Calculated properties

When the reaction N-H* + SiH2(NHtBu)2 → N-SiH2(NHtBu)* + tBuNH2 (first ligand exchange) on β-Si$_{3}$N$_{4}$ (0001) surface with NH$_{2}$ and NH densities of 6.0 and 6.0 nm⁻², respectively (1.50 nm² slab cell) is calculated with r²SCAN+rVV10 (remark: not checked against measurements), the ΔE$_{ads}$ before reaction (negative if bound) is -0.69 eV, the reaction energy ΔE, separated reactants → separated products is -0.44 eV, the reaction energy from separated reactants to adsorbed products, before desorption is -0.99 eV and the energy needed to release the adsorbed product into the gas phase is 0.55 eV.

We ran r²SCAN+rVV10 on a neutral Be atom on Ga's site in GaN(0001)-(2×2):H with N adatoms (1.05 nm² slab cell) (remark: this method missed its lab check; includes a rearrangement of the surface; may include the trapping of the dopant's carrier; the polar slab has an unscreened field) and found that its segregation energy from the fifth atomic layer to the top atomic layer (a site that bears an adatom) (negative if favourable) is -0.79 eV and its E$_{seg}$ (atomic layer 5 → 3, negative if favorable) is -0.63 eV.

When O-deficient, Al-doped monoclinic HfO$_{2}$ (P21/c), 6.25% of cation sites holding Al and 1.56% of O sites empty for charge neutrality (+3% biaxial strain relative to the polar phase's (001) plane, lowest-energy orientation for this phase, one Hf$_{30}$Al$_{2}$O$_{63}$ SQS cell) is calculated with LDA (remark: not checked against measurements), the shortest pseudocubic lattice parameter is 5.020 Å, the length of the middle pseudocubic axis is 5.107 Å and the long-axis lattice parameter of the pseudocubic cell is 5.322 Å.

When ZrO$_{2}$:Al (Pca2₁, 12.5% cation-site substitution, 3.12% of O sites vacant for charge balance) (no applied stress, one quasirandom Zr$_{28}$Al$_{4}$O$_{62}$ supercell, single-domain homogeneous reversal, Pbcm-mediated, O crossing from one side of the cation planes to the other) is calculated with GGA-PBEsol (remark: not checked against measurements; the polar phase is strongly distorted), the polarization switching barrier is 150.9 meV per formula unit, the energy of the polarization-reversed state with respect to the starting state, for a fixed dopant arrangement is 21.4 meV per formula unit and the c-axis spontaneous polarization, half the polarization change on switching is 79.0 μC cm⁻².

When selenium substituting for oxygen in InGaZnO$_{4}$ (space group P2/m, no. 10) (Ga and Zn ordered in rows, charge +3, spin 1/2, on the O site with 1 Ga and 3 In at a mean 2.15 Å, about C1 symmetry, nucleus: Se with 1 O at 1.84 Å, 2 In at 2.50 to 2.89 Å and 1 Ga at 2.63 Å, part of the defect and with the most spin) is calculated with PBEsol on HSE06 geometries (remark: this charge is never the stable one), the net unpaired spin inside the atomic Voronoi polyhedron is 0.421 electrons.

We ran r²SCAN with HSE06 band edges on interstitial tungsten in anatase TiO$_{2}$ (best-case growth conditions for incorporation, μ_W = 0 eV with the elemental standard state as zero) (remark: a lower state may be missing; an unsure finite-size correction; not checked against measurements) and found that its E$_{form}$ at the VBM (q = +6) is -15.60 eV, its E$_{form}$ at the VBM (q = +5) is -13.11 eV and its defect formation enthalpy with the Fermi energy at midgap is -4.71 eV.

We ran ωB97M-V//ωB97X-D3(BJ) on gaseous GeMe4 (name: tetramethylgermane) (remark: not checked against measurements) and found that its vertical IP is 10.07 eV and its adiabatic ionization energy (AIE) is 8.99 eV.

We ran rev-vdW-DF2 on the process Ti(NH)Cl$_{2}$(a) → Ti(HCl)NCl(a) at the N/Ti-terminated TiN(100) surface and found that its nitrogen-hydrogen distance in the activated complex (bond being broken) is 2.95 Å, its length of the forming Cl-H bond in the transition state is 1.31 Å, its imaginary frequency of the transition state (magnitude, rigid slab) is 197 1/cm, its net QTAIM charge on the adsorbate in the transition state is -0.46 e and its E$_{ZPE}$(TS) − E$_{ZPE}$(IS) is -0.09 eV.

We ran binary-encounter-Bethe (BEB) theory on Hartree-Fock orbitals with an ωB97M-V threshold on gaseous BBr3(SMe2) (name: tribromo(dimethyl sulfide)boron) (remark: not checked against measurements) and found that its maximum total electron-impact ionization cross section is 22.5 Å² and its electron kinetic energy at the ionisation cross-section peak (E$_{peak}$) is 66 eV.

We ran HSE on diffusion of interstitial zirconium in AlN (path: the lowest for long-range travel within one plane, charge +2) (remark: not checked against measurements) and found that its ΔP$_{min}$, lowest principal value of the transition-state elastic dipole tensor less the orientational average of the ground-state one (P > 0 for expansion) is -8.3 eV, its ΔP$_{2}$ (ΔP$_{1}$ ≤ ΔP$_{2}$ ≤ ΔP$_{3}$), principal values of the saddle-point elastic dipole minus the orientation-averaged ground-state dipole, positive = expansive is -4.1 eV and its largest eigenvalue of ΔP$_{ij}$ = P$_{ij}$(saddle) − ⟨P$_{ij}$(ground state)⟩ averaged over orientations (positive for lattice expansion) is 1.9 eV.

We ran r²SCAN+rVV10 on B1-phase AlN with Ga occupying 16.7% of cation sites (stress-free, Al$_{40}$Ga$_{8}$N$_{48}$ SQS supercell, one configuration) and found that its cell volume per cation is 16.81 Å^3.

We ran r²SCAN+rVV10 on rescaled rev-vdW-DF2 geometries on N diffusion into the W(110) surface (most weakly bound N adatom at a coverage of 5.3 atoms/nm² (3 per cell), the rest remaining adsorbed, from its most stable surface site to its most stable subsurface site within 2.15 Å of the surface) (remark: not checked against measurements) and found that its overall barrier height excluding zero-point energy is 2.96 eV.

We ran unimolecular rate theory on r²SCAN-D4//PBE0-D3(BJ) on gaseous CH2ICHO (10 Pa in 100 Pa of N2) (remark: the same calculation in ωB97M-V missed its lab check on main-group rates; faster routes may be missing) and found that its upper-limit log10 k$_{tot}$ (k$_{tot}$ in s⁻¹), single-step unimolecular dissociation, all channels, 100 °C is -9.7, its upper-limit log10 k$_{tot}$ (k$_{tot}$ in s⁻¹), single-step unimolecular dissociation, all channels, 200 °C is -4.8, its upper-limit log10 k$_{tot}$ (k$_{tot}$ in s⁻¹), single-step unimolecular dissociation, all channels, 300 °C is -1.7, its upper-limit log10 k$_{tot}$ (k$_{tot}$ in s⁻¹), single-step unimolecular dissociation, all channels, 400 °C is 0.4 and its temperature giving an upper bound of 0.01 s⁻¹ on the total first-order rate constant for one-step unimolecular decomposition is 290 °C.

We ran ωB97M-V//ωB97X-D3(BJ) on the gas-phase I-loss channel [SnBrI$_{3}$]⁺ → [SnBrI$_{2}$]⁺ + I (remark: not checked against measurements) and found that its ΔE$_{diss}$(0 K) is 0.79 eV.

We ran transition-state theory on rev-vdW-DF2//r²SCAN+rVV10 on the reaction O-H* + MoO2Cl2 → O-MoO2Cl* + HCl at a full inhibitor layer of acetylacetone (enol) (bound by Hacac + OH* → C5H7O2* + H2O; 3.6 per nm²), less one molecule per cell, on non-crystalline Al$_{2}$O$_{3}$ with 7.2 surface OH groups per square nanometer (1.11 nm² supercell, gas pressure 10 Pa) (remark: not checked against measurements; from a constrained structure, not a true saddle; one patch of a glass that a learned potential made; the slab has a lower form; the top may be a constrained point on the way into the layer; with estimated vibrations) and found that its base-10 logarithm of the per-site net rate in s⁻¹ at 250 °C, assuming no competing reactions is -1.8, its base-10 logarithm of the per-site net rate in s⁻¹ at 400 °C, assuming no competing reactions is -1.5 and its base-10 logarithm of the per-site net rate in s⁻¹ at 550 °C, assuming no competing reactions is -1.2.

When the reactant complex of the gas-phase reaction HfCpCl3 + Si(NH2)(OSiH3)3 → Hf(NH2)CpCl2 + SiCl(OSiH3)3 (singlet; second reactant: a molecular model of an amino group on oxide; surface modeled: silicon oxynitride) is calculated with r²SCAN-D4//ωB97X-D3(BJ) (remark: not checked against measurements), the ΔH(298 K) relative to separated reactants is -78.7 kJ mol⁻¹.

We ran a collision-limit estimate on PBE0-D3(BJ) on the gas-phase reaction Ir(C5Me5)(C2H4)2 → Ir(C5Me5)(C2H4) + C2H4 (remark: not checked against measurements) and found that its common logarithm of an upper bound on the high-pressure-limit rate constant in s⁻¹ at 200 °C is -3.5, its common logarithm of an upper bound on the high-pressure-limit rate constant in s⁻¹ at 300 °C is 0.4 and its common logarithm of an upper bound on the high-pressure-limit rate constant in s⁻¹ at 400 °C is 3.1.

We ran B3LYP-D4/C-PCM on the second intermediate in the aqueous cleavage of the Ge-H bond of Ge(GeH3)2F-H (a cluster model of germanium) by OH⁻ (3 further explicit waters, etchant at 1 mol/L, associative path; at this point: with the bond broken and a new group on the center) and found that its length of the Ge–H bond to the leaving group is 3.473 Å, its internuclear separation R(Ge–O) of the new bond is 1.800 Å and its angle between the newly bound group and the leaving group at the reaction center is 41 °.

We ran RPBE//rev-vdW-DF2 on dissociation of adsorbed cyclo[CH(SiI$_{2}$)CHCHCHCH] into adsorbed Cp and adsorbed SiI$_{2}$ on Si-terminated C54-TiSi$_{2}$(111) (remark: not checked against measurements; the surface itself rearranges) and found that its energy of reaction with all species adsorbed separately is -0.29 eV.

When monoclinic (P21/c) Hf0.25Zr0.75O2 with uncompensated vacancies on 6.25% of the O sites (stress-free, one quasi-random Zr24Hf8O60 cell) is calculated with r²SCAN+rVV10, the crystallographic density is 6.872 g cm⁻³ and the effective polar vibrational mode frequency is 356 1/cm.

When the gas-phase ion-pair formation e⁻ + ZnH(hmds) → ZnH⁻ + hmds⁺ (rearranged) + e⁻ (hmds: bis(trimethylsilyl)amido) is calculated with B2GP-PLYP-D3(BJ)//ωB97X-D3(BJ) (remark: not checked against measurements), the minimum energy thermochemically required for the reaction at 0 K is 8.97 eV.

When the gas-phase dissociative ionization e⁻ + AlMeCl2 → AlCl2 + CH3⁺ + 2 e⁻ is calculated with B2GP-PLYP-D3(BJ)//ωB97X-D3(BJ) (remark: not checked against measurements), the minimum energy thermochemically required for the reaction at 0 K is 13.27 eV.

When ZrAu3 (space group Pmmn) (with the a axis shorter than b) is calculated with RPBE (remark: not checked against measurements), the (ρ₀λ)_a, constant mean free path is 17.6 ×10⁻¹⁶ Ω m², the ρλ along the b axis at constant λ is 9.44 ×10⁻¹⁶ Ω m², the (ρ₀λ)_c, constant mean free path is 20.7 ×10⁻¹⁶ Ω m² and the (ρ₀λ)_avg, average over transport directions, constant mean free path is 14.2 ×10⁻¹⁶ Ω m².

When CHNH(a) → HCN(a) + H(a) on the Rh(111) facet is calculated with harmonic transition-state theory on r²SCAN+rVV10//rev-vdW-DF2 (remark: the same calculation in rev-vdW-DF2 missed its lab check on barriers; the slab's lower magnetic state isn't used), the log10 of the forward rate constant in s⁻¹ at 200 °C is 2.5, the log10 of the forward rate constant in s⁻¹ at 300 °C is 4.4, the log10 of the forward rate constant in s⁻¹ at 400 °C is 5.8 and the log10 of the reverse reaction rate per site in s⁻¹ at unit coverages and 300 °C is 4.1.